Simulation summary

1. lanthanum rhodium palladium phosphide LaRhPdP2 [P4/nmm, #129]: PET-OMAD-S (machine-learned potential) bulk elastic modulus 142 GPa
2. MgNi2P2 [I4/mmm]: MACE-MPA-0 (machine-learned potential) bulk elastic modulus 128 GPa
3. Sr3MgIn intermetallic [Cmcm, #63]: SevenNet-l3i5 (machine-learned potential) bulk elastic modulus 19 GPa
4. Hf3Ni2SiGe3 [Cm, #8]: PET-OMat-S (machine-learned potential) bulk elastic modulus 145 GPa
5. TiNbSb [I4mm]: GGA-PBEsol bulk elastic modulus 152 GPa
6. Hf6C3O2 [C2/m]: r²SCAN bulk elastic modulus 209 GPa
7. NiPt2AgCu4 intermetallic [Pmm2, #25]: r²SCAN bulk elastic modulus 180 GPa
8. lithium iron tin oxide LiFeSn2O6 [C2/c, #15]: GGA-PBEsol (remark: not the ground state) bulk elastic modulus 112 GPa
9. Ti6MoCo5 intermetallic [Cmmm, #65]: GGA-PBEsol bulk elastic modulus 195 GPa
10. Ti4Si5Ge3 [Cm]: PET-OMat-S (machine-learned potential) bulk elastic modulus 117 GPa
11. Ba5Sr2 [R-3m]: GGA-PBEsol bulk elastic modulus 10 GPa
12. NiAgCu2 intermetallic [R-3m, #166]: EAM (force field) bulk elastic modulus 115 GPa